compound	system	theory	remark	total electron-impact ionization cross section at 70 eV [Å²]	total electron-impact ionization cross section at 100 eV [Å²]	total electron-impact ionization cross section at 200 eV [Å²]	total electron-impact ionization cross section at 500 eV [Å²]	total electron-impact ionization cross section at 1000 eV [Å²]
gaseous Zn(allyl)Cl	name: (allyl)chlorozinc	binary-encounter-Bethe (BEB) theory on G0W0 levels//ωB97X-D3(BJ)	not checked against measurements	14.2	13.9	11.3	6.97	4.36
gaseous CoCl2(py)	name: dichloro(pyridine)cobalt	binary-encounter-Bethe (BEB) theory on G0W0 levels//ωB97X-D3(BJ)	not checked against measurements	22.2	22.0	18.1	11.1	6.82
gaseous Te(vinyl)Cl	name: chloro(vinyl)tellurium	binary-encounter-Bethe (BEB) theory on G0W0 levels//ωB97X-D3(BJ)	not checked against measurements	14.1	13.2	9.93	5.59	3.33
gaseous SiBr(OMe)2	name: bromodimethoxosilicon	binary-encounter-Bethe (BEB) theory on G0W0 levels//ωB97X-D3(BJ)	not checked against measurements	16.5	16.1	12.8	7.49	4.54
gaseous RhH(CO)3	name: tricarbonylhydridorhodium	binary-encounter-Bethe (BEB) theory on G0W0 levels//ωB97X-D3(BJ)	not checked against measurements	15.4	15.5	13.1	8.07	5.00
gaseous Sn(SiH3)2	name: bis(silyl)tin	binary-encounter-Bethe (BEB) theory on G0W0 levels//ωB97X-D3(BJ)	not checked against measurements	14.6	13.2	9.35	5.04	2.95
gaseous SiMe3(tBu)	name: (tert-butyl)trimethylsilane	binary-encounter-Bethe (BEB) theory on G0W0 levels//ωB97X-D3(BJ)	not checked against measurements	25.3	24.2	18.8	10.8	6.49
gaseous BiBr	name: bismuth monobromide	binary-encounter-Bethe (BEB) theory on G0W0 levels//ωB97X-D3(BJ)	not checked against measurements	9.66	8.71	6.21	3.36	1.97
gaseous AuMe3(PMe3)	name: trimethyl(trimethylphosphine)gold	binary-encounter-Bethe (BEB) theory on G0W0 levels//ωB97X-D3(BJ)	not checked against measurements	31.4	30.2	23.6	13.7	8.27
gaseous Ta(NH2)5	name: pentaamidotantalum	binary-encounter-Bethe (BEB) theory on G0W0 levels//ωB97X-D3(BJ)	not checked against measurements	20.7	20.1	16.0	9.44	5.73
gaseous WO2(NMe2)2	name: bis(dimethylamido)dioxotungsten	binary-encounter-Bethe (BEB) theory on G0W0 levels//ωB97X-D3(BJ)	not checked against measurements	24.5	24.2	19.7	11.8	7.19
gaseous Zr(OEt)4	name: tetraethoxozirconium	binary-encounter-Bethe (BEB) theory on G0W0 levels//ωB97X-D3(BJ)	not checked against measurements	35.9	35.4	28.6	17.1	10.4